Computed values

- Hf2ZrCoCu2Al3 (space group Amm2), (010) surface, 16.7 Å film: GGA-PBEsol average DOS within approximately ±0.2 eV of the Fermi level 0.730 states/eV per atom
- In8GaSn6 (space group R-3): r²SCAN (remark: doubtful: it relaxed to a cell whose proportions differ from the given one's by over 8%) average DOS within approximately ±0.4 eV of the Fermi level 0.422 states/eV per atom
- KCuSe (space group P6₃/mmc), phosphorus incorporated on the selenium sublattice, 1-in-8 replacement: r²SCAN (remark: doubtful) net spin magnetization integrated over the cell 0.393 μB, highest spin magnetic moment among all atomic sites 0.036 μB
- MoW₂VSe₅Te₃ (space group Pm): rev-vdW-DF2 volume per atom 22 Å³ per atom
- Al₅NP₄ (space group I-4), neutral phosphorus antisite on the aluminum site (next to 4 P), simulation box of 30 atoms: vdW-DF-cx net spin magnetization integrated over the cell 0.000 μB, highest spin magnetic moment among all atomic sites 0.000 μB
- LaBi₃, thin (100)-oriented layer, film thickness ca. 9 Å, Miller indices {110} in the underlying tetragonal lattice, Pb substitution at the outermost Bi positions: HSE vacuum work function 3.5 eV
- AgCuIn₂S₄ (space group I-42m): GGA-PBEsol min. optical phonon freq. at Γ (imag. as negative) 48.97 cm^-1
- NiTa2O6 (space group P42/mnm), Re substituting for Ni, 1 in 4: GGA-PBEsol net spin magnetization integrated over the cell 7 μB, highest spin magnetic moment among all atomic sites 1.415 μB
- SiSe (space group Cmc2₁), 2D sheet, 2-layer slab: HSE06+D3 (remark: doubtful) E_vac − E_CBM 4.2 eV
- InBiSb (space group P6₃/mmc): PET-OMat-S (machine-learned potential) (remark: doubtful: the cell and its end members may not have kept one structure) energy relative to the composition-weighted average of InBi₂ and InSb₂ in their P6/mmm forms 2.851 meV atom⁻¹
- TiTaW (space group P3m1): SevenNet-0 (machine-learned potential) bulk modulus B 200 GPa
- Rb₃OI (space group P6₃/mmc), (11-20) surface plane, 7.7 Å thick layer: HSE E_vac − E_CBM 1.0 eV